## Zn3In2Ge3N8 (space group Cmm2), neutral V_{In} center (site 2 of 2), 32-site supercell, all Δμ = 0 relative to the elemental phases
DFT (LDA) results
remark: doubtful: it includes the strain energy of another functional's geometry
ΔEf: 4.08 eV

## V5Al4 (space group I4/mmm)
PET-OMat-S (machine-learned potential) results
volume per atom: 14.3 Å^3/atom

## (100)-oriented MoCo3Ni4 surface (space group I4/mmm), slab thickness = 8.7 Å
DFT-HSE06 results
magnetization M: 1.21 μB/atom

## Nb2V3Fe (space group R-3m), Zn_{Fe} center, 1 in every 4 substituted
DFT (LDA) results
remark: doubtful: it includes the strain energy of another functional's geometry
ΔE_sub: 0.95 eV

## ReCoSi (space group P-62m)
LAK results
DOS near EF (about ±0.4 eV): 0.632 states/eV per atom

## CrRu5Al4 (space group P4/mmm)
DFT-HSE06 results
remark: doubtful: it includes the strain energy of another functional's geometry
formation enthalpy: -0.64 eV per atom

## HoH2O2Cl (space group P21/m)
DFT-r2SCAN results
maximum local spin moment: 3.904 μB

## SrBiF5 (space group C2/c), (010) surface, 8.0 Å film
SevenNet-l3i5 (machine-learned potential) results
surface energy per unit area: 0.47 J/m2

## Cd5ZnTe6 (space group P31m), (10-10) surface, 20.4 Å film
DFT-HSE06 results
E_vac − E_CBM: 3.76 eV

## (100)-oriented CsCuS surface (space group Cmcm), slab thickness = 5.3 Å
DFT-r2SCAN results
E_vac − E_CBM: 0.39 eV

## orthorhombic SiAs2 (space group Pbam), Ga substituting for Si (site 1 of 2), 1 in 16
DFT (LDA) results
remark: doubtful: it includes the strain energy of another functional's geometry
ΔE_sub: 0.08 eV

## CrFeCo2 (space group I-4m2)
DFT-PBEsol results
remark: doubtful
volume per atom: 10.5 Å^3/atom

## La5CSe4 (space group I4), neutral H_{i} center, 40-site supercell
DFT-r2SCAN results
DOS near EF (about ±0.4 eV): 0.463 states/eV per atom

## TiCrAl6 (space group P4/mmm)
DFT-PBEsol results
DOS near EF (about ±0.4 eV): 0.486 states/eV per atom
spin polarization ratio near the Fermi energy: 5.96 %
maximum local spin moment: 1.700 μB

## (11-20)-oriented Sc2MnRh3 surface (space group P-3m1), slab thickness = 8.8 Å
DFT-r2SCAN results
DOS near EF (about ±0.2 eV): 0.542 states/eV per atom
spin polarization ratio near the Fermi energy: -13.77 %
maximum local spin moment: 4.295 μB

## (110)-oriented RhPtNi2 surface (space group P4mm), slab thickness = 3.8 Å
PBEsol+SOC results
DOS near EF (about ±0.2 eV): 2.080 states/eV per atom
maximum local spin moment: 0.696 μB
max. abs. orbital moment on a single atom: 0.058 μB